When rhombohedral bismuth ferrite (+3.6% (0001) biaxial strain, out-of-plane dimension fixed) is calculated with WC, the mean electron effective mass is 4.84 m_e. We ran r²SCAN on HfMo2N3 (P-6m2) and found that its formation energy is -0.82 eV/atom.